Simulation summary

Crystal, Space group, Functional, Calculated band gap [eV]
CaScGa, I4/mmm, DFT (PBE), 0.00
Ca₂IrH₅, I4mm, hybrid DFT (HSE06), 1.59